Simulation summary

| Compound | Space group | Theory | Largest atomic spin magnetic moment [Bohr magnetons] |
|---|---|---|---|
| cubic Ti4Ni7Ge6 | Im-3m, No. 229 | PBEsol | 0.001 |